Calculated properties

r2SCAN predicts that SrCa2Ti2O7 (I4/mmm) has an energy separation ΔE to the next valence band of 0.03 eV.